Computed values

| Formula | Case | Functional | Remark | Core-level C 1s binding energy (from the vacuum level of the adsorbate-free surface, calibrated to one measured line) [eV] |
|---|---|---|---|---|
| dried amorphous SiO2, with strained, exposed Si and 1.4 free OH per nm² | C atom (in C2H5; bonded to 2 H and C, and to Si of the surface) of reacted AlEt3 (split into C4H10Al (on O) and C2H5 (on Si)), coverage 0.69 per nm² | PBEsol ΔSCF on r2SCAN+rVV10 geometries | its lab check passed, but had no case like this; one small patch, and a learned potential made the glass; the surface is metastable, as it has a lower form; other products may be lower | 290.33 |